Calculated properties

1. ScZnVO4 (space group Imma), S substituting for O (next to 2 Sc, 1 V and 1 Zn), 1 in 16: DFT (r2SCAN) (remark: doubtful: the cells may differ in a second way, such as a distortion that only some of them made, so their differences needn't come from the stated change) density of electronic states g(E) within roughly 0.4 eV on either side of the Fermi level 0.103 states/eV per atom
2. La3RhPt2In3 (space group P31m, no. 157), neutral vacancy on the indium sublattice, 27-atom cell: DFT (PBEsol) density of electronic states g(E) within roughly 0.4 eV on either side of the Fermi level 0.723 states/eV per atom
3. Ru5Pt (space group P-62m, no. 189), neutral vacancy on the ruthenium sublattice (next to 2 Pt and 10 Ru), 36-atom cell: DFT (PBEsol) density of electronic states g(E) within roughly 0.4 eV on either side of the Fermi level 0.936 states/eV per atom
4. NbVFe2 (space group P4/mmm, no. 123): DFT (PBEsol) (remark: doubtful: it relaxed to a cell whose proportions differ from the given one's by over 8%) density of electronic states g(E) within roughly 0.4 eV on either side of the Fermi level 0.940 states/eV per atom, electron spin polarization in an energy window around EF -5.82 %, largest on-site spin moment 0.232 μB
5. Ta2Pt3S2Se8 (space group P-1, no. 2), niobium atom occupying a tantalum lattice site, 1 in 4: rVV10 density of electronic states g(E) within roughly 0.4 eV on either side of the Fermi level 0.347 states/eV per atom
6. Rh2NiInC (space group P4/mmm, no. 123): LAK density of electronic states g(E) within roughly 0.4 eV on either side of the Fermi level 0.539 states/eV per atom
7. Ti4CN3 (space group P2/c, no. 13): DFT (PBEsol) density of electronic states g(E) within roughly 0.4 eV on either side of the Fermi level 0.350 states/eV per atom, G_VRH 204.5 GPa, Young's modulus E in the Hill approximation 497.2 GPa, ν (Hill average) 0.215, aggregate compressional wave velocity VP 10.22 km/s, transverse acoustic velocity vT in polycrystalline form 6.154 km/s
8. LaPd8Cu4 (space group C2/m, no. 12), neutral interstitial palladium, 26-atom cell: DFT (r2SCAN) density of electronic states g(E) within roughly 0.4 eV on either side of the Fermi level 0.594 states/eV per atom
9. Mg3Pt3Al2 (space group P63/mcm), In substituting for Al, 1 in 8: SCAN density of electronic states g(E) within roughly 0.4 eV on either side of the Fermi level 0.346 states/eV per atom
10. ordered Mg0.5Cd0.5S0.75Te0.25 (space group Cmmm, no. 65), neutral vacancy on the sulfur sublattice (next to 2 Cd and 4 Mg), 32-atom cell: hybrid DFT (HSE06) density of electronic states g(E) within roughly 0.4 eV on either side of the Fermi level 0.100 states/eV per atom
11. discandium carbide (Sc2C) (space group P-3m1, no. 164), silver atom occupying a scandium lattice site, 1 in 18: r2SCAN+SOC density of electronic states g(E) within roughly 0.4 eV on either side of the Fermi level 0.636 states/eV per atom
12. In15GeN12As4 (space group Fmm2): TM density of electronic states g(E) within roughly 0.4 eV on either side of the Fermi level 0.087 states/eV per atom